Calculated properties

hybrid DFT (HSE06) predicts that polar orthorhombic (Pca21) ZrO2 with Mg on 6.25% of the cation sites and compensating vacancies on 3.12% of the O sites (stress-free, one quasi-random Zr30Mg2O62 cell, single domain, axis 1 the long one and 3 along the polarization as counted from fluorite) (remark: not checked against measurements) has a stress-form piezoelectric constant (e33) of -0.65 C m⁻², a stress-form piezoelectric constant (e31) of -0.83 C m⁻², a stress-form piezoelectric constant (e32) of -1.32 C m⁻², a stress-form piezoelectric constant (e15) of -0.06 C m⁻² and a stress-form piezoelectric constant (e24) of 0.74 C m⁻². r²SCAN+rVV10 predicts that one Zn atom on free-standing monolayer 1H-MoSe2 with a vacancy of one Mo and three of its Se neighbours (cut from the upper face) (where it lands from above) has a QTAIM charge of Zn of 0.44 e, a m_Hirshfeld(Zn) of 0.00 μ_B, a total spin magnetic moment of 0 μ_B, a closest Zn–Se distance of 2.44 angstrom and a closest Zn–Mo distance of 2.77 angstrom. r²SCAN+rVV10 predicts that HfO2 (Pca2₁) ((111) epitaxial film, in-plane biaxial strain -2%) has a mean atomic charge of Hf from Bader analysis of 2.73 e and a mean atomic charge of O from Bader analysis of -1.36 e. transition-state theory on ωB97M-V//r²SCAN+rVV10 gives tetraisopropoxohafnium adsorbed on a full inhibitor layer of bis(dimethylamino)dimethylsilane (bound by SiMe2(NMe2)2 + H* → SiC4H12N* + C2H7N; 2.1 per nm²) on a-SiO2 with a surface OH coverage of 4.1 per nm² (supercell area 1.45 nm², p_gas = 10 Pa) (remark: not checked against measurements; one patch of a glass that a learned potential made; the slab has a lower form; with estimated vibrations) a base-10 logarithm of the equilibrium fractional coverage of the intact adsorbate at 250 °C, without reactions of -6.4. optB88-vdW//r²SCAN+rVV10 predicts that the reaction O-H* + HfI4 → O-HfI3* + HI on Cu2O(100) model of the Cu native oxide, with 5.6 bridging OH sites per nm² (1.43 nm² supercell) (remark: not checked against measurements) has an E(adsorbed products) − E(separated reactants) of -0.94 eV, a net reaction energy with reactants and products at infinite separation of -0.78 eV, a reaction energy from the separated reactants to the separated products, with the surface annealed of -1.01 eV and a desorption energy of the gaseous by-product of 0.16 eV. scalar-relativistic Hartree-Fock gives an isolated neutral Tc–Tl atom pair (spin-polarized (unrestricted), lowest state found) (remark: unlike r2SCAN's) a number of unpaired electrons (nα − nβ) at r = 0.4 Å of 4, a number of unpaired electrons (nα − nβ) at r = 0.5 Å of 0.00, a number of unpaired electrons (nα − nβ) at r = 0.8 Å of 2, a number of unpaired electrons (nα − nβ) at r = 0.9 Å of 2, a number of unpaired electrons (nα − nβ) at r = 1 Å of 2 and a number of unpaired electrons (nα − nβ) at r = 1.2 Å of 2. DD-PBE0 on r²SCAN geometries predicts that potassium interstitial in amorphous GeO2 (EF halfway between the valence and conduction band edges) (remark: not checked against measurements; a learned potential made the glass) has a stable charge state q of 1 e. scalar-relativistic r²SCAN gives an isolated neutral Ca–La atom pair (lowest-energy electronic state found) an energy of the next electron configuration found above the lowest at 0.25 Å separation of 0.34 eV, an energy of the next electron configuration found above the lowest at 0.4 Å separation of 0.99 eV, an energy of the next electron configuration found above the lowest at 0.5 Å separation of 0.71 eV, an energy of the next electron configuration found above the lowest at 1 Å separation of 0.45 eV, an energy of the next electron configuration found above the lowest at 1.1 Å separation of 0.47 eV and an energy of the next electron configuration found above the lowest at 1.2 Å separation of 0.38 eV. scalar-relativistic LDA predicts that an isolated neutral Ta–W atom pair (zero of energy at infinitely separated atoms, lowest electronic state obtained) (remark: not checked against measurements; lacks spin-orbit coupling, which matters here) has a two-body interaction energy at 1.8 Å separation of -4.077 eV and a two-body interaction energy at 2 Å separation of -6.267 eV. optB88-vdW//rev-vdW-DF2 gives the reaction Nb(N(CH3)2)2* → Nb(N(CH3)2)* + N(CH3)2* on Si-terminated NbSi2(10-12) (remark: this method puts whole depositions too far uphill) a reaction energy E_rxn, non-interacting separate adsorbates of -0.18 eV. r²SCAN+rVV10 predicts that O-vacancy defect near the interface of an amorphous SiO2 film on amorphous InGaZnO4 (model #2) (1.8 Å into the amorphous SiO2 from interface 1, total charge 0, reaction: Si-Si + NH3 → Si-NH2 + H-Si) (remark: one path at one site in one model; may include a change elsewhere in the stack; not checked against measurements) has a reaction energy, ΔE of -2.14 eV. scalar-relativistic r²SCAN predicts that an isolated pair of neutral Li and Ta atoms (lowest electronic state found, spin-unrestricted) has a number of unpaired electrons (nα − nβ) at r = 1.6 Å of 4, a number of unpaired electrons (nα − nβ) at r = 1.8 Å of 4, a number of unpaired electrons (nα − nβ) at r = 2 Å of 4 and a number of unpaired electrons (nα − nβ) at r = 2.2 Å of 4. LAK on r²SCAN geometries gives an O vacancy (charge +1; the missing O was bonded to 3 Ga; nearest metals Ga at 1.6 Å, Ga at 1.8 Å, Ga at 2.4 Å, Ga at 3.6 Å and Ga at 3.7 Å) in amorphous In-Ga-Zn oxide (In:Ga:Zn = 1:4:1) (remark: not checked against measurements; a learned potential made the glass; this form is never the stable one in HSE06) an In, Ga and H hyperfine-induced ESR width (SD of the full spectrum about its centre) of 62.3 mT, a standard deviation σ of the entire In, Ga and H hyperfine pattern in ESR after removing the nucleus with the largest contribution of 31.6 mT and an unpaired-spin participation ratio relative to the cell size (about 170 atoms) of 0.044. DFT (PBEsol) gives the band of the rock of CH3 bonded to Si (mixed with the bend of OH bonded to two Al; the higher in wavenumber of 2 such; 4 modes per cell) at the reacting site after the step O-H* + SiMe2(NMe2)2 → O-SiMe2(NMe2)* + HNMe2 on hydroxylated (0001) surface of α-Al2O3 at a bridging OH coverage of 15.3 nm⁻² (cell area 1.4 nm²) (remark: such values missed their lab check in r2SCAN+rVV10; the product may have lower forms) an intensity-weighted mean harmonic frequency of 769 cm^-1. scalar-relativistic PBE0 predicts that an isolated neutral Cr–Te atom pair (CM-frame energies, classical scattering off the repulsive wall of the lowest electronic state found) (remark: not checked against measurements) has a σMT(E = 100 eV) of 4.64 Å², a σMT(E = 300 eV) of 2.86 Å², a σMT(E = 1000 eV) of 1.48 Å² and a σMT(E = 3000 eV) of 0.772 Å². PBE0-D3(BJ) predicts that the gas-phase reaction ZnMe2(NCMe) → ZnMe2 + MeCN (NCMe: acetonitrile) (remark: not checked against measurements; a ligand is only loosely held) has a reaction enthalpy for bond cleavage at 298 K of 13.1 kJ mol⁻¹ and a ΔS(298 K, 1 bar) for the reaction of 99 J/(mol K). optB88-vdW//rev-vdW-DF2 predicts that the dissociation of adsorbed HCl into adsorbed Cl and H atoms on the Si-terminated (021) surface of C49-TiSi2 (lattice constants a < c < b) (remark: the same calculation in rev-vdW-DF2 missed its lab check) has a barrier height from the adsorbed reactant to the transition state of 0.07 eV and a TS energy vs. gas-phase reactant of -0.21 eV. transition-state theory on ωB97M-V//r²SCAN+rVV10 gives the reaction N-H* + butanal → N-(butanal·H)* on OH- and NH-terminated β-Si3N4(0001) (6.0 OH/nm², 6.0 NH/nm²) (supercell area 1.50 nm², p_gas = 10 Pa) (remark: r2SCAN+rVV10 missed its lab check on sticking probabilities; a lower path may exist; the slab has a lower form; with estimated vibrations) a log10[k(250 °C)/s⁻¹] for the adsorbed precursor state reacting of -13.4. ωB97M-V//ωB97X-D3(BJ) gives TiCl3(OCH2CF3)⁻(g) → TiCl3⁻(g) + OCH2CF3(g) (remark: not checked against measurements) a reaction energy for dissociation at 0 K of 4.44 eV. DFT (r2SCAN) gives near-interface V_O in a HfO2/SiO2/Si(001) heterostructure (within the amorphous HfO2 layer, at a distance of 1.6 Å from its first boundary with SiO2 (interface 2), site with 3 nearest-neighbor Hf) (remark: one site in one model; the defect moves or rebonds away from this site; a lower structure may be missing; the same calculation in HSE06 missed its lab check) a defect effective U parameter centered on charge state +1 of -0.20 eV. HSE06 on r²SCAN geometries predicts that an O atom (bonded to 2 In and 1 Ga; 3.06 Å from the defect) at an O vacancy holding two H (charge +2; as one H on metal and a hydroxyl; the missing O was bonded to 3 In and 1 Ga; nearest metals Ga at 1.8 Å, In at 2.3 Å, In at 2.5 Å, In at 2.5 Å and Ga at 3.6 Å) in non-crystalline In–Ga–Zn oxide with [In]:[Ga]:[Zn] = 2:1:2 (remark: such values missed their lab check; a learned potential made the glass) has a ¹⁷O NMR quadrupolar coupling parameter C_Q of 6.29 MHz. scalar-relativistic CCSD(T) gives an isolated neutral Be–Zn atom pair (lowest-lying state found, central collision (b = 0), energy in the centre-of-mass frame) (remark: not checked against measurements) a classical turning point at 1 eV of 1.981 angstrom, a classical turning point at 3 eV of 1.663 angstrom, a classical turning point at 10 eV of 1.276 angstrom, a classical turning point at 30 eV of 0.951 angstrom, a classical turning point at 100 eV of 0.682 angstrom and a classical turning point at 300 eV of 0.4845 angstrom. rev-vdW-DF2 gives cyclo[C(CHCH)CCCHCH](ads) on Ru(10-15) a net atoms-in-molecules (AIM) charge of the adsorbate of -1.22 e, a Δφ on adsorption at 1.35 nm² per adsorbate of -0.29 eV and a highest harmonic wavenumber of the adsorbate of 3066 cm^-1. optB88-vdW//rev-vdW-DF2 gives the reaction CH2CH* + O* → C2H2* + OH* on the Mo(110) surface (remark: not checked against measurements) a reaction energy E_rxn, non-interacting separate adsorbates of 0.01 eV.